r2SCAN ΔSCF on r2SCAN+rVV10 geometries run on β-Si3N4 (0001) facet functionalized with NH2 at 6.0/nm² and NH at 6.0/nm², Cl atom (in a molecule with no bond to the surface; bonded to Hf; one of 2 alike) of intact adsorbed HfCp2Cl2, adsorbate coverage of 0.67 per nm² (remark: its lab check passed, but had no case like this) finished: core-level Cl 2p3/2 binding energy (from the vacuum level of the adsorbate-free surface, calibrated to one measured line) = 203.11 eV
RPBE on rescaled rev-vdW-DF2 geometries run on S in a subsurface interstitial site of stepped Ir(211), areal sulfur concentration 1.4 nm⁻², lowest-energy configuration with the atom 2.15–4.3 Å below the surface (remark: the same calculation in rev-vdW-DF2 missed its lab check on pure metals; metastable, as a structure with a displaced host atom lies over 1 eV lower) finished: absorption energy (S taken from gaseous H2S minus H2, negative if exothermic) = 4.85 eV, energy relative to S on the surface = 6.89 eV
rev-vdW-DF2 run on CH3 adsorbed on the Ru(0001) surface precovered with 11.8 × 10^14 F atoms/cm², supercell area of 1.02 nm² finished: net Bader charge on the adsorbate = -0.04 e, work function change on adsorption = -0.04 eV, highest harmonic wavenumber of the adsorbate = 3008 cm-1
HSE06 run on interstitial Si near the interface of SiO2 on Si(001) (model 3), 1.0 Å deep in the amorphous SiO2 measured from interface #1, number of bonds: 3 to O for charge +2 e, 1 to H and 3 to Si for charge 0 e (remark: one site in one model; the defect moves or rebonds away from this site) finished: net spin moment (charge state 0) = 0.00 μB, length of the Si atom's shortest bond, to H (charge state 0) = 1.476 Å, intrinsic atomic orbital (IAO) charge of the Si atom (charge state 0) = -0.09 e
HISS + one-dimensional multiphonon theory with HSE06 coupling run on cubic GaAs, Os on the Ga site (Os_Ga), net magnetization 1 μB (q = 0), 2 μB (q = -1) (remark: the spin is unsure; from an extrapolated curve; other routes probably dominate; such values missed their lab check badly, and real capture can be far faster) finished: direct multiphonon capture cross-section at 300 K (electron capture at charge 0) = 2.7e-20 cm²
r2SCAN+rVV10 on r2SCAN geometries run on bare α-Al2O3(0001), one impact of a neutral 50 eV Ar atom, incident along the normal, aimed at a point 0.1 Å from the highest Al atom, on a line that passes 0.10 Å from Al at the top and 1.61 Å from O 0.1 Å below the top, slab at 0 K, at the moment of the greatest force on the projectile (remark: not checked against measurements; one trajectory, not a mean) finished: potential energy (relative to the slab at rest and the projectile far away) = 23.62 eV
rev-vdW-DF2 run on 5-layer AbACaCAbABcBCaC WS2, site letters run upward through the stack, cations lowercase and anions uppercase (remark: not checked against measurements; this method probably binds layers somewhat too strongly) finished: interlayer binding energy (per interface) = 22.54 meV/Å²
HSE06 on r2SCAN+rVV10 geometries run on HfO2 (polar orthorhombic, No. 29) doped with Sr and Nb on 3.12% and 6.25% of the cation sites respectively, zero stress, single Hf29Nb2SrO64 SQS cell, homogeneous polarization switching with polar and spacer layers interchanged (remark: another path to the same state is lower) finished: theoretical band gap (at the transition state) = 5.03 eV
HSE06 on r2SCAN geometries run on amorphous In2O3, In atom (bonded to 5 O; 3.64 Å from the defect) at an O vacancy holding one H (charge +1; as H on metal; the missing O was bonded to 4 In; nearest metals In at 2.0 Å, In at 2.1 Å, In at 2.2 Å, In at 2.9 Å and In at 3.5 Å) (remark: such values missed their lab check, which had only other elements; a learned potential made the glass) finished: quadrupole coupling C_Q of ¹¹⁵In = -108 MHz
r²SCAN run on In-Ga-Zn oxide (amorphous, 2:1:1 metal atomic ratio), In atom (bonded to 5 O; to 6 O without the defect; 3.19 Å from the defect) at interstitial H (charge +1; as a hydroxyl; nearest metals Zn at 2.6 Å, In at 2.7 Å, In at 3.0 Å, In at 3.0 Å and In at 3.0 Å) (remark: not checked against measurements; a learned potential made the glass; includes a lasting rearrangement of the glass; without the cell's charged background, about 0.2 eV higher per unit of positive charge; with the core hole its sign may differ) finished: initial-state In 1s binding-energy shift (relative to its element's mean in the defect-free film) = 0.67 eV, initial-state In 1s binding-energy shift (relative to the same atom without the defect) = 0.17 eV
HSE06 run on interstitial O near the interface of HfO2 on Si(001), 0.7 Å into the Si from interface 1, the upper (001) face of Si against HfO2, bonded to 2 Hf + 1 Si at charge 0, bonded to 3 Hf at charge -2 (remark: one site in one model; shallow levels aren't counted; the defect moves or rebonds away from this site) finished: stable charge across the gap of Si = 0.00 e
rev-vdW-DF2 run on bare Co(0001) surface, ordered monolayer of the carboxylic acid C11H5F17O2 (R-COOH → RCOO* + ½ H2, R = 1H,1H,2H,2H-perfluorodecyl) (remark: this kind of calculation missed its lab check) finished: packing density with the lowest energy per molecule (out of 2.72, 3.17 and 3.81) = 3.81 molecules/nm²